{"formula": "individual Y atom on a free-standing 1H-MoS2 monolayer in which O occupies one S site of the upper S plane", "case": "transition state for permeation through the layer", "xc": "r²SCAN+rVV10", "shortest Y-Mo distance [Å]": 2.50, "sheet deformation energy [eV]": 8.45}